4H-SiC, nearest-neighbor Ti_Si–H_i pair, 4H polytype, charge 0, spin 1/2, on the quasi-cubic site of Si, about Cs symmetry, nucleus: Si with 4 C at 1.83 to 1.90 Å, 3.16 Å from the atom with the most spin, mean of 2 alike
functional: HSE06
remark: this charge is never the stable one; the isotropic part lacks core polarization
principal ²⁹Si hyperfine value (smallest in size): -8.99 MHz
principal ²⁹Si hyperfine value (middle in size): -9.57 MHz
principal ²⁹Si hyperfine value (largest in size): -11.7 MHz

Ni(CH2CHCH) surface species on NiSi(010) with Ni and Si in the outermost layer (axis lengths b < a < c)
functional: rev-vdW-DF2
remark: this method missed its lab check
formation energy (against Ni(s), CH4(g) and H2(g)): 1.84 eV

short-circuited Mo(110)/ZrO2(001)/Mo(110) capacitor with a polar Pca2_1 film, 8 cation planes thick, bcc Mo strained to fit the film, abrupt single-domain model, polarization counted from cubic fluorite, with 1/2 O removed for each outermost cation at its top interface, at the bottom electrode
functional: PBEsol with a finer k-mesh on r2SCAN+rVV10 geometries
remark: the same calculation in r2SCAN+rVV10 missed its lab check; includes any change in the interface's bonding
change in the electron barrier on polarization switching (pointing away from the electrode minus toward it): -0.03 eV

perovskite KTaO3, (111) film at -2% biaxial strain, space group R-3m, pseudocubic axes a ≤ b ≤ c, single domain at 0 K and fixed strain
functional: PBEsol
remark: the same calculation in r2SCAN+rVV10 missed its lab check; the soft mode is very sensitive to the pseudopotentials
mean static permittivity: 137
static permittivity normal to the film: 176
static permittivity along a: 137
static permittivity along b: 137
static permittivity along c: 137

amorphous phase of TiO2, reaction Ti-O + H2S → Ti-SH + H-O of one molecule with one Ti-O bond, at one 2.17 Å bond picked as typical, with the attacked Ti bonded to 6 O, and the leaving O to 3 Ti at angles of 102° and 112° to the bond
functional: r2SCAN on r2SCAN+rVV10 geometries
remark: barely checked against measurements; a learned potential made the glass; other bonds change too; probably about 0.2 eV too low, to judge by coupled cluster on molecules; the search is unsure in glasses with a metal; the attacked bond doesn't fully break; includes a lasting rearrangement of the glass
transition-state energy (relative to the free gas and the empty glass): 4.14 eV

GaAs in F-43m, #216, ordered alloy formed by replacing 1 out of every 8 As atoms with Te, neutral Ga8As7Te cell of symmetry F-43m
functional: PBEsol
mean lattice constant a (of the host's cell): 5.756 Å

ZrF4* + SiH3* → ZrF3* + SiH3F* over Si-terminated ZrSi2(021), with the axes ordered c < a < b
functional: rev-vdW-DF2
remark: this method puts whole depositions too far uphill
reaction energy (each species adsorbed separately): 0.85 eV

nonpolar orthorhombic Pbcn HfO2 co-doped with 6.25% La on the cation sublattice and 3.12% H on the anion sublattice, stress-free, one quasi-random Hf30La2O62H2 cell
functional: r2SCAN+rVV10
remark: not checked against measurements
shortest edge of the pseudocubic cell: 4.957 Å
middle edge of the pseudocubic cell: 5.214 Å
longest edge of the pseudocubic cell: 5.696 Å

indium gallium oxide (amorphous, 3 In per 1 Ga), O atom (bonded to 4 In; 3.36 Å from the defect) at an O vacancy (charge 0; the missing O was bonded to 3 In and 1 Ga; nearest metals Ga at 1.6 Å, In at 2.0 Å, In at 2.3 Å, In at 2.7 Å and Ga at 3.4 Å)
functional: LAK on r2SCAN geometries
remark: such values missed their lab check; a learned potential made the glass; it may ionize in a larger cell
quadrupole coupling C_Q of ¹⁷O: -2.19 MHz

decomposition of Al(CH3)3* to Al(CH3)2* + CH3* on CH2CHCH2-covered Al/Co-terminated CoAl(110) at 3.3 CH2CHCH2/nm², 0.91 nm² cell
functional: harmonic transition-state theory on RPBE//rev-vdW-DF2
remark: only an estimate, as no saddle converged; DFT didn't follow the whole path
log10 of the backward rate constant in s⁻¹ (300 °C, per site at unit coverages): -4.2
log10 of the reaction probability per collision from the gas (300 °C, if the layer doesn't block it): -20.0

hydroxylated wurtzite ZnO(0001) (5.6 bridging OH/nm²), surface O atom (bonded to H and Zn, and to Sn of the adsorbate; donating an H bond to O; 0.6 Å above the adsorbate-free surface's top heavy atom) beside the adsorbed product of the step O-H* + SnMe(NMe2)3 → O-SnMe(NMe2)2* + HNMe2, coverage 0.92 per nm²
functional: r2SCAN ΔSCF on r2SCAN+rVV10 geometries
remark: its lab check passed, but had no case like this; the slab has an unscreened polarization field; the product may have lower forms
final-state (screening) part of the O 1s shift (relative to the substrate's own line): 0.89 eV

Ga2O3 (amorphous), H atom (neighbours Ga at 1.56 Å (which has 3 O); nearest O at 2.79 and 2.85 Å) at an O vacancy holding one H (charge 0; as H on metal; the missing O was bonded to 3 Ga; nearest metals Ga at 1.9 Å, Ga at 2.1 Å, Ga at 2.3 Å, Ga at 3.1 Å and Ga at 3.1 Å)
functional: LAK on r2SCAN geometries
remark: a learned potential made the glass; this form is never the stable one in HSE06
net s spin on the atom (in its PAW sphere): 0.002 electrons

surface reaction MoNF5(ads) + H(ads) → MoNF4(ads) + HF(ads) on Mo/N-terminated β-Mo2N(001)
functional: optB88-vdW//rev-vdW-DF2
remark: this method puts whole depositions too far uphill
reaction energy (each species adsorbed separately): 0.05 eV

the reaction Si2H6* → 2 SiH3* on Si-terminated TaSi2(10-12) precovered with 7.9 Br per nm², 1.53 nm² cell
functional: optB88-vdW//rev-vdW-DF2
remark: not checked against measurements; the surface itself rearranges; it may split as it lands; an adsorbed state may be short-lived; the layer has a lower arrangement that the search missed; may include a further rebuilding of the surface
reaction energy (each species adsorbed separately): 1.47 eV

Al/Co(0001) (single adatom, 3% biaxial tensile strain)
functional: RPBE
remark: not checked against measurements
hopping diffusion barrier in the easiest direction: 0.034 eV

monoclinic HfO2 in P21/c, Sc on Hf's site next to Ta on Hf's site, charge 0
functional: r2SCAN
Bader charge of Hf (one atom 4.4 Å from the defect's centre): 2.65 e